Compound  Case  Functional  Remark  Result
amorphous multicomponent oxide with In, Ga and Zn cations in a mole ratio of 4:2:3  O atom (neighbours Zn at 1.89 Å (which has 4 O), Zn at 2.00 Å (4 O), In at 2.11 Å (4 O), In at 2.35 Å (6 O); 3.77 Å from the defect) at an O vacancy holding one H (charge 0; as H on metal; the missing O was bonded to 2 In and 1 Zn; nearest metals In at 1.8 Å, Zn at 2.0 Å, In at 2.2 Å, In at 3.5 Å and Ga at 3.5 Å)  DFT (r2SCAN)  a learned potential made the glass; it may ionize in a larger cell; this form is never the stable one in HSE06  N$_{s}$↑ − N$_{s}$↓ in the atom's PAW sphere 0.007 electrons; n$_{p}$↑ − n$_{p}$↓ within the atomic PAW sphere 0.058 electrons
gaseous CF2Br2⁺  doublet, cation of: dibromodifluoromethane  ωB97X-D3(BJ)  -  center–ligand internuclear distance R(C–F) 1.294 Å; center–ligand internuclear distance R(C–Br) 1.951 Å; θ(Br–C–Br) 90 deg; Br–C–F valence angle 113 deg; θ(F–C–F) 112 deg
gaseous HfCl(NH3)  name: amminechlorohafnium  ωB97M-V//ωB97X-D3(BJ)  a ground state's spin is unsure; more diffuse functions might bind the anion more  H 1s contribution to the orbital occupied by the extra electron at the optimized anion geometry 13 %; N 2s contribution to the orbital occupied by the extra electron at the optimized anion geometry 6 %; Hf 5d contribution to the orbital occupied by the extra electron at the optimized anion geometry 6 %; fraction of the excess-electron orbital not spanned by the occupied free-atom shells at the anion equilibrium geometry 74 %; rms radius of the added electron's orbital at the anion equilibrium geometry 3.8 Å
the gas-phase ligand exchange TaF5 + SiH(CH3)3 → TaHF4 + SiF(CH3)3  -  transition-state theory with Eckart tunneling on ωB97M-V//ωB97X-D3(BJ)  not checked against measurements  log10 of the reaction efficiency k/k$_{coll}$ at 100 °C in the high-pressure limit -11.2; log10 of the reaction efficiency k/k$_{coll}$ at 200 °C in the high-pressure limit -10.0; log10 of the reaction efficiency k/k$_{coll}$ at 300 °C in the high-pressure limit -9.1; log10 of the reaction efficiency k/k$_{coll}$ at 400 °C in the high-pressure limit -8.5
a stack of MoSe2, WSe2 and WSe2 (bottom to top) in AbA BaB AcA stacking  sites lettered from the bottom, anions in capitals, strained to a common lattice  rev-vdW-DF2  not checked against measurements  a 3.297 Å; binding energy per pair of adjacent layers 22.67 meV/Å^2; Δφ (electrostatic potential in vacuum, above minus below) -13.0 mV; out-of-plane polarization P_2D (positive upward) -0.115 pC/m
BPSG oxide with atomic ratios B/Si = 3/14 and P/Si = 2/14 (simulation cell Si$_{28}$B$_{6}$P$_{4}$O$_{75}$)  reaction P-O + NH3 → P-NH2 + H-O of one molecule with one P-O bond, at one 1.56 Å bond picked for a low transition state, with the attacked P bonded to 4 O, and the leaving O to 1 B and 1 P at an angle of 110° to the bond, with the molecule beside it, before it reacts  r2SCAN+rVV10  the glass is a bond-switching model; other bonds change too  distance of the departing oxygen atom from the attacked phosphorus atom 1.56 Å; interatomic distance from the attacked P center to the N of the reacting molecule 1.99 Å; distance between the N of the molecule and the transferred H 1.02 Å; leaving O–transferred H separation 2.40 Å
free pair of neutral molybdenum and lead atoms  spin treatment: unrestricted, state: lowest found  scalar-relativistic CCSD(T)  unlike r2SCAN's  N↑ − N↓ at 1.4 Å separation 0.00
hydroxylated monoclinic ZrO2(-111), with 4.5 bridging OH per nm²  reaction HfCpCl3 → Hf(C5H5)Cl2* + Cl* (HfCpCl3 = trichloro(cyclopentadienyl)hafnium), 1.33 nm² cell  optB88-vdW//r2SCAN+rVV10  r2SCAN+rVV10 missed its lab check on barriers  transition-state level, with the zero of energy at the separated reactants -1.95 eV
chlorinated m-HfO$_{2}$($\bar{1}$11) with Cl coverages of 2.3 nm⁻² terminal and 6.9 nm⁻² bridging  etch step *HfCl2 + HCl(g) → *HfCl2-Cl + H (on 1 O) (HCl splitting its H-Cl bond), at a site where one Hf atom starts bonded to O at 1.98, O at 2.03, O at 2.06, O at 2.17, O at 2.31, Cl at 2.42, Cl at 2.73 Å, 1.31 nm² cell  RPBE//r2SCAN+rVV10  not checked against measurements; includes the strain of a crowded layer  energy of adsorption before the reaction step (negative if bound) 0.04 eV; ΔE$_{rxn}$ (separated reactants → product) 2.89 eV
gas-phase reaction TiCp2Me2 + NH3 → TiCpMe2(NH2) + CpH  -  transition-state theory on r2SCAN-D4//PBE0-D3(BJ)  not checked against measurements; the barrier from the reactants' complex may be much higher  decadic logarithm of the rate per molecule (s⁻¹) at T = 200 °C with 100 Pa of the co-reactant -10.1; decadic logarithm of the rate per molecule (s⁻¹) at T = 300 °C with 100 Pa of the co-reactant -7.8; decadic logarithm of the rate per molecule (s⁻¹) at T = 400 °C with 100 Pa of the co-reactant -6.2
an O vacancy near the interface of amorphous SiO2 on β-Ga2O3(-201)  1.4 Å into the amorphous SiO2 from interface 1, at a site bonded to 2 Si  DFT (r2SCAN)  one site in one model; shallow levels aren't counted  stable charge with the Fermi level at the VBM of β-Ga2O3 2 e; stable charge with the Fermi level at the CBM of β-Ga2O3 0.00 e
NH3 adsorbed on Al-terminated Al3Ti(110)  -  optB88-vdW//rev-vdW-DF2  the same calculation in rev-vdW-DF2 missed its lab check  adsorbate binding energy (negative = attractive) -0.82 eV
regular Al-O bond near the interface of amorphous Al2O3 on β-Ga2O3(-201)  1.7 Å into the amorphous Al2O3 from interface 1, total charge 0, reaction: among the atoms of Al-O + H2, a step that breaks Al-O and forms Al-H  HISS  one path at one site in one model; an end point may not be fully relaxed; the path dips below its start; not checked against measurements  energy difference between final and initial states, E$_{f}$ − E$_{i}$ -0.30 eV
gas-phase ion-pair formation e⁻ + MgMe(NH2) → Mg(NH2)⁺ + CH3⁻ + e⁻  -  PBE0-D3(BJ)//ωB97X-D3(BJ)  not checked against measurements  0 K thermochemical limit for the reaction 9.87 eV
nitrogen substituting for oxygen in amorphous gallium zinc oxide with Ga:Zn = 1:2  4-fold O site, pre-defect Zn–O distances 1.95/1.97/2.00/2.02 Å  HSE06 (relaxed in HSE06)  a learned potential made the glass; not checked against measurements, and a related check on crystals missed; one site in one model  ΔE$_{rxn}$ of O vacancy filling (½N$_{2}$ reference, charge 0 → -1, E$_{F}$ = E$_{C}$, negative when favored) -0.02 eV; ΔE$_{rxn}$ of O vacancy filling (½N$_{2}$ reference, charge +2 → -1, E$_{F}$ = E$_{C}$, negative when favored) -0.54 eV
BH$_{2}$Cl on the (111) surface of molybdenum  -  rev-vdW-DF2  some starts fell apart, so it may be short-lived  adsorption zero-point energy difference, adsorbed minus free state 0.01 eV; adsorbate net charge from Bader charge analysis -0.85 e; work function change upon adsorption at one adsorbate per 1.2 nm² 0.18 eV; highest adsorbate normal-mode frequency (harmonic approximation) 2102 cm^-1
polar orthorhombic (Pca21) Hf0.5Zr0.5O2 with Y on 3.12% of the cation sites and H on 1.56% of the anion sites  stress-free, one quasi-random Zr16Hf15YO63H cell  hybrid DFT (HSE06)  not checked against measurements  VRH bulk modulus 212 GPa; Hill-averaged shear modulus 111 GPa
surface-fluorinated monoclinic HfO$_{2}$($\bar{1}$11) (F coverage: 18.3 atoms/nm²)  reaction HfCl2* + 2 F* → Hf vacancy + HfF2Cl2(g) at a top Hf atom (originally bonded to already come out onto the surface, 6.3 Å from its site, and has 6 F), 1.31 nm² supercell with the surface rebuilt  rev-vdW-DF2//r2SCAN+rVV10  not checked against measurements; the surface has many rebuilt forms, and lower ones may exist; the surface is metastable, as it has a lower form  E$_{des}$ of the etch product 2.16 eV
underdense amorphous InGaZnO$_{4}$ of density 5.53 g/cm³  O atom (bonded to 1 In, 1 Ga and 2 Zn; 3.28 Å from the defect) at an O vacancy (charge 0; the missing O was bonded to 3 In; nearest metals In at 1.8 Å, In at 2.3 Å, In at 2.3 Å, Ga at 3.6 Å and Zn at 3.6 Å)  DFT (r2SCAN)  such values missed their lab check; a learned potential made the glass; the sign means little, as η is near 1  nuclear quadrupole coupling constant C_Q of ¹⁷O 2.06 MHz; η (EFG) 0.90
gas-phase reaction SnMe3(NH2) → SnMe2(NH2) + Me  -  a collision-limit estimate on CCSD(T)//PBE0-D3(BJ)  not checked against measurements  log₁₀ of the upper-bound high-pressure-limit rate coefficient in s⁻¹ at 200 °C -13.3; log₁₀ of the upper-bound high-pressure-limit rate coefficient in s⁻¹ at 300 °C -7.8; log₁₀ of the upper-bound high-pressure-limit rate coefficient in s⁻¹ at 400 °C -4.0
amorphous SiO$_{2}$ with 4.1 OH per 100 Å² of surface  bis(cyclopentadienyl)cobalt adsorbed on a full inhibitor layer of acetic acid (bound by AcOH + OH* → C2H3O2* + H2O; 3.4 per nm²), 1.45 nm² slab cell, gas phase at 10 Pa  transition-state theory on optB88-vdW//r2SCAN+rVV10  not checked against measurements; one patch of a glass that a learned potential made; the slab has a lower form; with estimated vibrations  base-10 logarithm of the equilibrium fractional coverage of the intact adsorbate at 250 °C, without reactions -5.3
bare Ru(0001)  pinacolborane adsorbed, 1.01 nm² cell  r2SCAN+rVV10  -  minimum H(molecule)–Ru(surface) distance 2.18 Å; Bader charge of the adsorbate -0.03 e
H$_{2}$ on the (111) surface of iridium  -  RPBE//rev-vdW-DF2  the same calculation in rev-vdW-DF2 missed its lab check  adsorbate binding energy (negative = attractive) 0.02 eV
gas-phase dissociation SnH3(SMe) → SnH2(SMe) + H  -  PBE0-D3(BJ)//ωB97X-D3(BJ)  not checked against measurements  bond dissociation energy at 0 K 2.95 eV
an O vacancy with added N near the interface of amorphous Al2O3 on bixbyite In2O3(001)  1.9 Å into the amorphous Al2O3 from interface 1  hybrid DFT (HSE06)  one site in one model  total spin magnetic moment (q = 0) 1 Bohr magnetons; shortest bond distance from the N atom, to a neighbouring Al, charge state 0 1.872 Å; q$_{IAO}$(N), charge state 0 -0.75 e; largest Hirshfeld-projected spin on any one atom, an N atom, charge state 0 0.75 Bohr magnetons
RP-type layered perovskite Sr$_{2}$TiO$_{4}$  (001) film clamped to the lattice of SrMoO3, space group Fmm2  DFT (LDA)  not checked against measurements; its symmetry isn't settled  strain energy referenced to the fully relaxed, stress-free cell 78.4 meV per formula unit; mean in-plane stress (positive for tension) 5.9 GPa; biaxial misfit strain (+ tensile, − compressive) 2.21 %
gaseous Si(SiH3)F2  name: difluoro(silyl)silicon  ωB97M-V//ωB97X-D3(BJ)  -  Si 3p contribution to the orbital occupied by the extra electron at the optimized anion geometry 55 %; Si 3s contribution to the orbital occupied by the extra electron at the optimized anion geometry 24 %; F 2p contribution to the orbital occupied by the extra electron at the optimized anion geometry 10 %; H 1s contribution to the orbital occupied by the extra electron at the optimized anion geometry 5 %; fraction of the excess-electron orbital not spanned by the occupied free-atom shells at the anion equilibrium geometry 5 %; rms radius of the added electron's orbital at the anion equilibrium geometry 2.0 Å
free pair of neutral chlorine and titanium atoms  spin treatment: unrestricted, state: lowest found  scalar-relativistic Hartree-Fock  unlike r2SCAN's  N↑ − N↓ at 0.25 Å separation 3; N↑ − N↓ at 0.7 Å separation 3; N↑ − N↓ at 1.8 Å separation 1
polar orthorhombic (Pca21) ZrO2 with Se on 1.56% of the anion sites  fully relaxed Zr$_{32}$O$_{63}$Se supercell, single-domain, x_1 along the long axis and x_3 along P, with P referenced to fluorite  DFT (r2SCAN)  not checked against measurements  stiffness tensor element c$_{11}$ 339 GPa; stiffness tensor element c$_{22}$ 365 GPa; stiffness tensor element c$_{33}$ 357 GPa; stiffness tensor element c$_{23}$ 121 GPa; stiffness tensor element c$_{13}$ 95 GPa; stiffness tensor element c$_{12}$ 134 GPa
gas-phase ion-pair dissociation e⁻ + CHClBr → CHBr⁺ + Cl⁻ + e⁻  -  B2GP-PLYP-D3(BJ)//ωB97X-D3(BJ)  not checked against measurements  0 K thermochemical limit for the reaction 9.01 eV
amorphous Si$_{44}$N$_{62}$H$_{26}$ (a model of SiN:H at 20 at.% H concentration)  reaction Si-N + H2 → Si-H + H-N of one molecule with one Si-N bond, one bond chosen for a low-lying TS, d(Si–N) = 1.75 Å, ∠Si–N–Si = 116° and 133° from this bond, 4 N on the attacked Si, 3 Si on the leaving N  r2SCAN on r2SCAN+rVV10 geometries  not checked against measurements; the glass is a bond-switching model  energy of the molecular precursor state relative to the gas-phase molecule plus the empty glass 0.17 eV
first intermediate in the aqueous cleavage of the Ge-O bond of Ge(OH)3-OSiH3 (a cluster model of SiGe's oxide) by HF  3 further explicit waters, etchant at 1 mol/L, associative path; at this point: adduct  ωB97M-V/SMD//B3LYP-D4  -  WBI(Ge–O_leaving) 0.54; intrinsic atomic orbital partial charge on the central germanium atom 1.76 e; q$_{IAO}$(leaving O) -0.97 e; Wiberg bond index (WBI) for the new Ge-F bond 0.47